Computed values

zincblende CdTe (110) surface (space group F-43m, cubic), 13.6-Å-thick slab; r²SCAN; calculated band-gap energy 1.65 eV; vs experiment: bulk CdTe (zincblende, F-43m): band gap = 1.56 eV (300 K)
monoclinic indium gallium aluminum phosphide In3Ga2AlP6 (100) surface (space group C2, monoclinic), 12.0-Å-thick slab; r²SCAN; calculated band-gap energy 1.58 eV
orthorhombic ordered In0.25Al0.75 (space group Pmmm, orthorhombic); PET-OMat-S (machine-learned potential) (remark: doubtful: it relaxed to a cell whose proportions differ from the given one's by over 8%); atomic volume 19.5 A^3/atom
orthorhombic scandium boride ScB2 (space group Cmmm, orthorhombic); revPBE; density of states within about 0.4 eV of the Fermi energy 0.290 states/eV per atom
Si4GeC3 (space group Cm); PET-MAD-S 1.6 (machine-learned potential); mixing energy relative to SiGe and SiC in the P63mc structure 396.0 meV/atom
wurtzite CdS (space group P63mc), (10-10) surface, 14.3 Å film; r²SCAN; mean nearest-neighbor separation 2.503 angstrom; extent of the slab's atomic coordinates along the surface normal 12.45 angstrom; shortest nearest-neighbor distance 2.420 angstrom
Al4GeO8 (space group C2/m); LAK; calculated band-gap energy 5.02 eV
LaCo2Ge (space group R-3m), (11-20) surface, 8.1 Å film; DFT-LDA; specific surface energy 1.64 J/m²